First-principles data

DFT-HSE06 run on β-silicon nitride (P63/m), vacancy–P complex (V(N)–P(Si)), charge -1, spin 1/2, on the N site with 3 Si at a mean 1.74 Å, about C1 symmetry, nucleus: N with 3 Si at 1.72 to 1.81 Å, 3.3 Å from the atom with the most spin (remark: this charge is never the stable one) finished: ¹⁴N isotropic hyperfine coupling constant = 31.7 MHz, ¹⁴N anisotropic hyperfine constant b (A∥ = a + 2b) = 1.56 MHz, e²Qq/h (¹⁴N) = -2.28 MHz, η_EFG = 0.20, net spin within the atom's Voronoi cell = 0.047 electrons, s-projected spin magnetization within the atom's PAW sphere = 0.010 electrons